Calculated properties

| compound | symmetry | case | functional | result |
|---|---|---|---|---|
| GeS | - | 2D sheet, in-plane εxx = εyy = +2% | MACE-MPA-0 (machine-learned potential) | lowest optical-branch frequency at the BZ center (negative for an imaginary mode) 81.06 cm-1 |
| SnCr3N | R-3m, no. 166 | - | MS2 | electronic DOS in a window of about ±0.4 eV centered on the Fermi energy 0.778 states/eV per atom; largest on-site spin moment 1.808 μB |